Calculated properties

| Crystal | Symmetry | Method | Formation energy [eV per atom] |
|---|---|---|---|
| chromium titanium oxide (CrTiO<sub>5</sub>) | No. 62 | r2SCAN+U | -2.26 |